{"formula": "N2VW", "sg": "Pmm2, orthorhombic", "xc": "LDA", "atomic volume [Å^3/atom]": 9.1}
{"formula": "Cu4Ge2Hf3", "sg": "P-62m, hexagonal", "xc": "PW91+SOC", "N(E) within ~0.2 eV of E_F [states/eV per atom]": 0.327}